Within r2SCAN+rVV10, Mg4Bi3 (I-43d, #220) is found to have an average volume of magnesium atoms by Bader partitioning of 7.8 Å3 and an average volume of bismuth atoms by Bader partitioning of 49.4 Å3. Within r2SCAN+U, NiC2O4 (P21/c) is found to have an average volume of nickel atoms by Bader partitioning of 9.4 Å3, an average volume of carbon atoms by Bader partitioning of 3.7 Å3 and an average volume of oxygen atoms by Bader partitioning of 13.0 Å3. Sr2Ni3Sn5 (Ibam, #72) was studied in r2SCAN meta-GGA, where its average volume of strontium atoms by Bader partitioning equals 19.0 Å3, its average volume of nickel atoms by Bader partitioning equals 17.9 Å3 and its average volume of tin atoms by Bader partitioning equals 26.1 Å3. Within r2SCAN meta-GGA, La21Mn8Si7C12 (Fm-3m, #225) is found to have an average volume of lanthanum atoms by Bader partitioning of 24.1 Å3, an average volume of manganese atoms by Bader partitioning of 12.8 Å3, an average volume of silicon atoms by Bader partitioning of 38.7 Å3 and an average volume of carbon atoms by Bader partitioning of 15.1 Å3. Within r2SCAN meta-GGA, YPd6Sn4 (P-6m2, #187) is found to have an average volume of yttrium atoms by Bader partitioning of 17.2 Å3, an average volume of palladium atoms by Bader partitioning of 19.4 Å3 and an average volume of tin atoms by Bader partitioning of 19.0 Å3. Hf2Mo3B4 (Pnma, #62) was studied in r2SCAN meta-GGA, where its average volume of hafnium atoms by Bader partitioning equals 12.3 Å3, its average volume of molybdenum atoms by Bader partitioning equals 13.7 Å3 and its average volume of boron atoms by Bader partitioning equals 10.6 Å3. Within r2SCAN meta-GGA, WNiRh2 (Pmmn, #59) is found to have an average volume of tungsten atoms by Bader partitioning of 13.1 Å3, an average volume of nickel atoms by Bader partitioning of 10.7 Å3 and an average volume of rhodium atoms by Bader partitioning of 14.7 Å3. Fe2AlGe (Pm-3m, #221) was studied in r2SCAN meta-GGA, where its average volume of iron atoms by Bader partitioning equals 14.2 Å3, its average volume of aluminum atoms by Bader partitioning equals 6.1 Å3 and its average volume of germanium atoms by Bader partitioning equals 13.5 Å3. Within r2SCAN+U, PbCuPdF6 (C2, #5) is found to have an average volume of lead atoms by Bader partitioning of 22.7 Å3, an average volume of copper atoms by Bader partitioning of 9.4 Å3, an average volume of palladium atoms by Bader partitioning of 17.7 Å3 and an average volume of fluorine atoms by Bader partitioning of 15.1 Å3. Within r2SCAN meta-GGA, TiCuSn (P63mc) is found to have an average volume of titanium atoms by Bader partitioning of 12.1 Å3, an average volume of copper atoms by Bader partitioning of 15.4 Å3 and an average volume of tin atoms by Bader partitioning of 22.9 Å3. Within r2SCAN meta-GGA, Y2Zn16Al (R3m, #160) is found to have an average volume of yttrium atoms by Bader partitioning of 16.4 Å3, an average volume of zinc atoms by Bader partitioning of 15.5 Å3 and an average volume of aluminum atoms by Bader partitioning of 13.9 Å3. Ca3Sn (P63/m) was studied in r2SCAN meta-GGA, where its average volume of calcium atoms by Bader partitioning equals 18.6 Å3 and its average volume of tin atoms by Bader partitioning equals 60.5 Å3. Cs2Al2ZrMo6O24 (P-1, #2) was studied in r2SCAN meta-GGA, where its average volume of cesium atoms by Bader partitioning equals 36.1 Å3, its average volume of aluminum atoms by Bader partitioning equals 3.2 Å3, its average volume of zirconium atoms by Bader partitioning equals 10.1 Å3, its average volume of molybdenum atoms by Bader partitioning equals 11.0 Å3 and its average volume of oxygen atoms by Bader partitioning equals 17.2 Å3. SrSc2Ir9 (R-3m, #166) was studied in r2SCAN meta-GGA, where its average volume of strontium atoms by Bader partitioning equals 15.3 Å3, its average volume of scandium atoms by Bader partitioning equals 10.9 Å3 and its average volume of iridium atoms by Bader partitioning equals 18.7 Å3. Ca2Ga3Al2 (C2/m) was studied in r2SCAN meta-GGA, where its average volume of calcium atoms by Bader partitioning equals 14.9 Å3, its average volume of gallium atoms by Bader partitioning equals 26.0 Å3 and its average volume of aluminum atoms by Bader partitioning equals 19.5 Å3. K2AuAsI6 (R3, #146) was studied in r2SCAN+rVV10, where its average volume of potassium atoms by Bader partitioning equals 24.0 Å3, its average volume of gold atoms by Bader partitioning equals 30.9 Å3, its average volume of arsenic atoms by Bader partitioning equals 18.9 Å3 and its average volume of iodine atoms by Bader partitioning equals 47.9 Å3. Sr3EuCl8 (I4/mmm, #139) was studied in r2SCAN+rVV10, where its average volume of strontium atoms by Bader partitioning equals 18.5 Å3, its average volume of europium atoms by Bader partitioning equals 20.3 Å3 and its average volume of chlorine atoms by Bader partitioning equals 31.3 Å3. potassium hexahydro-closo-hexaborate (Fm-3m, #225) was studied in r2SCAN meta-GGA, where its average volume of potassium atoms by Bader partitioning equals 21.2 Å3, its average volume of boron atoms by Bader partitioning equals 8.6 Å3 and its average volume of hydrogen atoms by Bader partitioning equals 12.6 Å3. Within r2SCAN+rVV10, CH3NdO7S (P4_1, #76) is found to have an average volume of neodymium atoms by Bader partitioning of 15.9 Å3, an average volume of hydrogen atoms by Bader partitioning of 2.9 Å3, an average volume of carbon atoms by Bader partitioning of 6.3 Å3, an average volume of sulfur atoms by Bader partitioning of 3.3 Å3 and an average volume of oxygen atoms by Bader partitioning of 14.7 Å3. Ca2AgWO6 (P1) was studied in r2SCAN meta-GGA, where its average volume of silver atoms by Bader partitioning equals 15.8 Å3, its average volume of calcium atoms by Bader partitioning equals 12.1 Å3, its average volume of tungsten atoms by Bader partitioning equals 8.8 Å3 and its average volume of oxygen atoms by Bader partitioning equals 13.8 Å3. Fe3NiPd12 (P4/mmm) was studied in r2SCAN meta-GGA, where its average volume of iron atoms by Bader partitioning equals 10.7 Å3, its average volume of nickel atoms by Bader partitioning equals 11.4 Å3 and its average volume of palladium atoms by Bader partitioning equals 15.5 Å3. Within r2SCAN meta-GGA, cesium sulfamate (P2_1/c, #14) is found to have an average volume of cesium atoms by Bader partitioning of 36.1 Å3, an average volume of nitrogen atoms by Bader partitioning of 17.2 Å3, an average volume of hydrogen atoms by Bader partitioning of 3.1 Å3, an average volume of sulfur atoms by Bader partitioning of 4.0 Å3 and an average volume of oxygen atoms by Bader partitioning of 18.0 Å3. Within r2SCAN+U, KPu2F8 (C2/m, #12) is found to have an average volume of potassium atoms by Bader partitioning of 19.3 Å3, an average volume of plutonium atoms by Bader partitioning of 16.0 Å3 and an average volume of fluorine atoms by Bader partitioning of 14.4 Å3. Within r2SCAN+rVV10, Ac2SiBr2 (P-3m1) is found to have an average volume of actinium atoms by Bader partitioning of 27.9 Å3, an average volume of silicon atoms by Bader partitioning of 41.2 Å3 and an average volume of bromine atoms by Bader partitioning of 40.8 Å3.